Pt4AuNi5 in P4/mmm / DFT (PBEsol) (remark: doubtful) / MAE per atom (> 0 for easy axis) 0.457 meV per atom / magnetocrystalline anisotropy energy density (positive for an easy axis) 5.634 MJ/m³